Computed values

* A15 Mo3Al [Pm-3n]: DFT (r2SCAN) density ρ 8.64 g/cc, energy above the lowest-energy combination of other phases -131 meV atom⁻¹, cohesion energy 5.37 eV/atom, total DOS at the Fermi energy 0.43 per eV per atom; vs experimental value: density = 8.619 g/cm³ (X-ray)